{"compound": "otherwise H-saturated Si(110) surface", "system": "band of the Ge-Si stretch of SiH2 bonded to Cl and Ge (mixed with the motion of the slab's own bonds; one mode per cell) at the reacting site before the step SiH2Cl* → SiH* + HCl(g) (at two bonded surface atoms (Ge-SiH2Cl and Ge-H)), slab model with a cell area of 1.3 nm²", "method": "GGA-PBEsol", "remark": "not checked against measurements; less sure, as it couples to atoms that were held; rough, from few k-points", "in-plane IR intensity per cell (x + y) [km/mol]": 1.3}